wurtzite AlN [P63mc], (10-10) surface, 10.7 Å film / LDA / E_surf 2.49 J m⁻²
AlN2Nb (11-20) [R-3m], 8.6 Å thick / GGA-PBE (remark: doubtful: it includes the strain energy of another functional's geometry) / E_surf 2.55 J m⁻²
ε-cobalt monosilicide (0 0 1), 4.4 Å thick / revPBE (remark: doubtful: it includes the strain energy of another functional's geometry) / E_surf 1.71 J m⁻²
CrMoN2 [P63/mmc], (10-10) surface, 7.2 Å film / PET-OMat-S (machine-learned potential) / E_surf 1.81 J m⁻²
cubic cadmium(II) selenide (1 1 0) [F-43m], 4.4 Å thick / LDA (remark: doubtful: it includes the strain energy of another functional's geometry) / E_surf 0.36 J m⁻²
MnV3 (0 1 0) [Cmmm], 8.5 Å thick / GGA-PBE (remark: doubtful) / E_surf 2.65 J m⁻²
L10 NiPt [P4/mmm], (110) surface, 17.1 Å film / PET-OMat-S (machine-learned potential) / E_surf 2.13 J m⁻²
KLaO3Pd (1 0 0) [C2/m], 19.6 Å thick / revPBE (remark: doubtful: it includes the strain energy of another functional's geometry) / E_surf 0.40 J m⁻²
AgAl2Cu (11-20) [R3m], 7.2 Å thick / SevenNet-0 (machine-learned potential) / E_surf 0.93 J m⁻²
As2PtZn (11-20) [R3m], 4.1 Å thick / SevenNet-l3i5 (machine-learned potential) / E_surf 0.29 J m⁻²
AgAu2 (0 1 0) [Immm], 4.1 Å thick / GGA-PBEsol / E_surf 1.19 J m⁻²
Zr2Si [I4/mcm], (101) surface, 6.2 Å film / MACE-MPA-0 (machine-learned potential) / E_surf 1.85 J m⁻²
HfTiGe2 [Amm2], (010) surface, 5.7 Å film / MS2 (remark: doubtful: it includes the strain energy of another functional's geometry) / E_surf 1.88 J m⁻²
Sr2HfSnO6 [I4/m], (100) surface, 8.5 Å film / revPBE (remark: doubtful: it includes the strain energy of another functional's geometry) / E_surf 1.09 J m⁻²
AlAs2Ga2Sb (0 1 0) [Cm], 8.4 Å thick / PBEsol+D3 (remark: doubtful: it includes the strain energy of another functional's geometry) / E_surf 0.82 J m⁻²
GaLi2 (0 1 0) [Cmcm], 4.7 Å thick / PET-OMAD-S (machine-learned potential) / E_surf 1.05 J m⁻²